DFT results

According to r2SCAN+rVV10, an uncharged 180° domain wall in an NbOI2-type monolayer of NbOI2 (at +4% strain along the metal-oxygen chain axis with the other axis held, started within a pair of chains, two walls per 2 cells) (remark: not checked against measurements; the wall may be at a saddle, and functionals differ widely) has a domain wall energy (negative if stripe domains are favored) of 2.44 meV/Å and a maximum polar displacement between domain walls normalized to the single-domain value of 0.99.
At the DFT (LDA) level, an uncharged 180° domain wall in an NbOI2-type monolayer of NbOCl2 (started within a pair of chains, two walls per 2 cells) (remark: not checked against measurements; the wall may be at a saddle, and functionals differ widely) shows a domain wall energy (negative if stripe domains are favored) of 0.36 meV/Å and a maximum polar displacement between domain walls normalized to the single-domain value of 0.86.
According to r2SCAN+rVV10, an uncharged 180° domain wall in an SnS-type monolayer of SnSe (started on a row with an upper metal, two walls per 6 cells) (remark: not checked against measurements; the wall may be at a saddle, and functionals differ widely) has a domain wall energy (negative if stripe domains are favored) of 44.90 meV/Å and a maximum polar displacement between domain walls normalized to the single-domain value of 0.84.
According to r2SCAN+rVV10, an uncharged 180° domain wall in a CuInP2S6-type monolayer of CuInP2S6 (started between two rows of mobile ions, two walls per 4 cells) (remark: not checked against measurements; the wall may be at a saddle, and functionals differ widely) has a domain wall energy (negative if stripe domains are favored) of -7.76 meV/Å, a wall width (from the steepest gradient between rows) of 5.3 Å and a maximum polar displacement between domain walls normalized to the single-domain value of 1.01.
According to r2SCAN+rVV10, an uncharged 180° domain wall in an SnS-type monolayer of GeS (started on a row with an upper metal, two walls per 6 cells) (remark: not checked against measurements; the wall may be at a saddle, and functionals differ widely) has a domain wall energy (negative if stripe domains are favored) of 226.51 meV/Å and a maximum polar displacement between domain walls normalized to the single-domain value of 1.07.
At the DFT (LDA) level, an uncharged 180° domain wall in an SnS-type monolayer of SnS (at +2% strain along the armchair axis with the other axis held, started between two rows, two walls per 10 cells) (remark: not checked against measurements; the walls overlap; the wall may be at a saddle, and functionals differ widely) shows a domain wall energy (negative if stripe domains are favored) of 8.76 meV/Å and a maximum polar displacement between domain walls normalized to the single-domain value of 0.67.